DFT results

When Rb3Na3MgS4 [P63mc] is calculated with r²SCAN+rVV10, the density is 2.69 g/cm³, the energy above competing phases is 53 meV/atom and the cohesive energy is 3.16 eV/atom.
We ran r2SCAN on Li5Ir2P [P4/mmm] (no spin) and found that its density is 7.04 g/cm³, its cohesive energy is 3.47 eV/atom and its states at Fermi level is 0.50 per eV per atom.
We ran PBE on GdPtCu$_{4}$ [F$\bar{4}$3m] and found that its density is 11.25 g/cm³, its energy above competing phases is 27 meV/atom, its cohesive energy is 4.26 eV/atom and its states at Fermi level is 0.59 per eV per atom.
When K$_{2}$PdSe$_{2}$ [Immm] is calculated with PBE, the density is 4.06 g/cm³, the energy above competing phases is -36 meV/atom and the cohesive energy is 3.05 eV/atom.
We ran r²SCAN+rVV10 on CuAlS$_{2}$ [P3m1] and found that its density is 3.95 g/cm³ and its cohesive energy is 4.35 eV/atom. In the lab, CuAlS2 (chalcopyrite, I-42d) shows a density of 3.47 g/cm³.
When Cr$_{2}$TiAsO$_{8}$ [Imm2] is calculated with r2SCAN, the density is 5.07 g/cm³, the energy above competing phases is 10 meV/atom and the cohesive energy is 5.37 eV/atom.
When Gd$_{4}$Pt$_{3}$Tl$_{4}$ [P$\bar{4}$3m] is calculated with r2SCAN, the density is 11.42 g/cm³, the energy above competing phases is 156 meV/atom, the cohesive energy is 4.42 eV/atom and the states at Fermi level is 0.73 per eV per atom.
When AuPSe [R$\bar{3}$] is calculated with r2SCAN, the density is 5.42 g/cm³, the energy above competing phases is 78 meV/atom and the cohesive energy is 3.18 eV/atom.
When GaCrWO6 [P42nm] is calculated with r²SCAN+U, the density is 7.14 g/cm³ and the energy above competing phases is 17 meV/atom.
We ran r2SCAN on BaMn$_{2}$Sn$_{2}$ [I4/mmm] and found that its density is 6.06 g/cm³, its energy above competing phases is -19 meV/atom, its cohesive energy is 3.44 eV/atom and its states at Fermi level is 0.14 per eV per atom.
We ran r²SCAN+rVV10 on Tl$_{2}$ScInSe$_{4}$ [P2/m] and found that its density is 6.98 g/cm³, its energy above competing phases is 28 meV/atom, its cohesive energy is 3.83 eV/atom and its states at Fermi level is 0.03 per eV per atom.
We ran r²SCAN+rVV10 on InAsO$_{4}$·H$_{2}$O [P$\bar{1}$] and found that its density is 4.68 g/cm³, its energy above competing phases is -4 meV/atom and its cohesive energy is 4.20 eV/atom. Experimentally, InAsO4(H2O) (triclinic) has a density of 4.598 g/cm³ (calculated from X-ray cell).